Computed values

With ωB97M-V//r2SCAN+rVV10, we obtain for SiH2I2 on the hydroxylated (0001) face of alpha-phase Al2O3 bearing 15.3 bridging OH nm⁻² (adsorbed as the whole molecule, 0.73 per square nanometre) (remark: not checked against measurements) an adsorption energy (negative if bound) of -0.73 eV.
With r2SCAN+rVV10, we obtain for GaCl3 adsorbate on non-crystalline InGaZnO4 with an areal density of 6.9 OH groups per nm² (adsorbed as the whole molecule, 0.86 per square nanometre) (remark: not checked against measurements; one small patch, and a learned potential made the glass; counts from the monomer, though the vapour can be largely dimers; the surface is metastable, as it has a lower form; at best metastable, as a reacted form is lower in r2SCAN+rVV10) an adsorption energy (negative if bound) of -2.22 eV.
Calculations on HfCp2Cl2 adsorbed on α-cristobalite SiO2(101) with 2.4 OSiMe3 and 2.4 OH per nm² (adsorbed as the whole molecule, 0.61 per square nanometre) with ωB97M-V//r2SCAN+rVV10 (remark: not checked against measurements; distant slab atoms move, so it may depend on the cell's size; one of several forms of this termination) yield an adsorption energy (negative if bound) of -0.75 eV.
Calculations on atomic Cl adsorbed on chlorinated monoclinic HfO2(-111), with 2.3 terminal Cl and 6.9 bridging Cl per nm² (adsorbate density 0.76 nm^-2) with r2SCAN+rVV10 (remark: not checked against measurements) yield an adsorption energy (negative if bound) of -0.56 eV and an E_ads (vs. ½ Cl2) of 0.75 eV.
With optB88-vdW//rev-vdW-DF2, we obtain for F atom adsorbed on Mo(321) at a F precoverage of 5.4 nm⁻² (lateral cell area: 1.11 nm²) (remark: the same calculation in rev-vdW-DF2 missed its lab check on clean surfaces) an adsorption energy E_ads (negative = bound) of -5.12 eV and a change in adsorption energy relative to the clean surface (positive = weaker binding) of 0.68 eV.
With rev-vdW-DF2//r2SCAN+rVV10, we obtain for MoF6 on β-Si3N4(0001) (6.0 F/nm², 6.0 NH/nm²) (adsorbed as the whole molecule, 0.67 per square nanometre) (remark: not checked against measurements; the gap nearly closes, so it's sensitive to the cell and method) an adsorption energy (negative if bound) of -0.29 eV.
With optB88-vdW//rev-vdW-DF2, we obtain for SiClF3/t-MoSi2(112) (Si-terminated) (remark: the same calculation in rev-vdW-DF2 missed its lab check) an adsorption energy E_ads (negative = bound) of -0.36 eV and a ΔEf [HF(g)/SiH4(g)/HCl(g)/H2(g) reference] of -5.18 eV.
Calculations on EtOH adsorbed on bare Si(100), with buckled dimers (p(2×2)) (adsorbed as the whole molecule, 0.85 per square nanometre) with rev-vdW-DF2//r2SCAN+rVV10 (remark: the same calculation in r2SCAN+rVV10 missed its lab check) yield an adsorption energy (negative if bound) of -1.14 eV.
Calculations on Rh(CH2CHCH2)3 adsorbed on Rh(111) precovered with 5.1 H per nm² (1.57 nm² cell) with rev-vdW-DF2 (remark: this method missed its lab check on clean surfaces) yield an adsorption energy E_ads (negative = bound) of -1.28 eV.
Calculations on SiH4* on Si-terminated NbSi2(10-12) with r2SCAN+rVV10//rev-vdW-DF2 (remark: the same calculation in rev-vdW-DF2 missed its lab check; some starts fell apart, so it may be short-lived) yield an adsorption energy E_ads (negative = bound) of -0.91 eV.
Calculations on AlCpI2 adsorbed on Al-terminated θ-CuAl2(001) with rev-vdW-DF2 (remark: this method missed its lab check; an adsorbate has partly split) yield an adsorption energy E_ads (negative = bound) of -2.13 eV and a ΔEf [Al(s), CH4(g), HI(g), H2(g) reference] of 1.75 eV.
With ωB97M-V//r2SCAN+rVV10, we obtain for SiHCl3 adsorbed on Cl-terminated Ge(100)-(2×1) with one Cl per dimer atom (adsorbed as the whole molecule, 0.78 per square nanometre) (remark: not checked against measurements) an adsorption energy (negative if bound) of -0.32 eV.
Calculations on CH2CHCHCO adsorbed on Ru(0001) with RPBE//rev-vdW-DF2 (remark: the same calculation in rev-vdW-DF2 missed its lab check) yield an adsorption energy E_ads (negative = bound) of -1.76 eV and an energy of formation from CH4(g), H2O(g) and H2(g) of 4.96 eV.
Calculations on SiCl4 on anatase TiO2(101) fluorinated to 5.2 nm⁻² terminal F plus 5.2 nm⁻² bridging F (adsorbed as the whole molecule, 0.86 per square nanometre) with RPA+rSE@PBEsol//r2SCAN+rVV10 (remark: not checked against measurements) yield an adsorption energy (negative if bound) of -0.36 eV.
Calculations on GaMe3 adsorbed on hydroxylated monoclinic ZrO2(-111), with 4.5 bridging OH per nm² (adsorbed as the whole molecule, 0.75 per square nanometre) with rev-vdW-DF2//r2SCAN+rVV10 (remark: not checked against measurements; a bond of the surface opens) yield an adsorption energy (negative if bound) of -1.05 eV.
Calculations on GaMe3 adsorbed on bare cubic TaN(100), distorted (adsorbed as the whole molecule, 0.65 per square nanometre) with rev-vdW-DF2 (remark: the same calculation in r2SCAN+rVV10 missed its lab check; the thin slab distorts; the surface is metastable, as it has a lower form) yield an adsorption energy (negative if bound) of -1.32 eV.
With rev-vdW-DF2, we obtain for N2O adsorbed on bare Cu(111) (coverage 1.14 per nm², intact) (remark: the same calculation in r2SCAN+rVV10 missed its lab check; at best metastable, as a reacted form is lower in r2SCAN+rVV10) an adsorption energy (negative if bound) of -0.15 eV.
Calculations on benzene adsorbed on TiN(111), with a full layer of O in the places of the next N (coverage 1.08 per nm², intact) with vdW-DF2 (remark: not checked against measurements; an idealized termination) yield an adsorption energy (negative if bound) of -0.45 eV.